[hybrid DFT (HSE06)] CaZn [Pm-3m] (remark: without LO-TO splitting): maximum zone-center phonon frequency (no LO-TO splitting) = 157 cm^-1
[rVV10] InAlY2I8 [P-1] (remark: without LO-TO splitting): maximum zone-center phonon frequency (no LO-TO splitting) = 176 cm^-1
[PET-OMAD-S (machine-learned potential)] MoB3 [R-3m] (remark: without LO-TO splitting): maximum zone-center phonon frequency (no LO-TO splitting) = 965 cm^-1
[DFT (PBEsol)] RbICl [Cm] (remark: without LO-TO splitting): maximum zone-center phonon frequency (no LO-TO splitting) = 272 cm^-1